Calculated properties

Crystal  Case  Method  Remark  IR intensity per cell from the dynamic dipole normal to the surface [km/mol]
hydroxylated (101) face of α-cristobalite SiO2 with 4.9 OH nm⁻² present as single silanols  band of the Si-O stretch of OH bonded to Si (mixed with the bend of OH bonded to Si; motion of the slab's own bonds; the lower in wavenumber of 2 such; 2 modes per cell) at the reacting site after the step O-H* + MoOCl4 → O-MoOCl3* + HCl, 1.6 nm² cell  rev-vdW-DF2  not checked against measurements; the product may have lower forms; less sure, as it couples to atoms that were held  58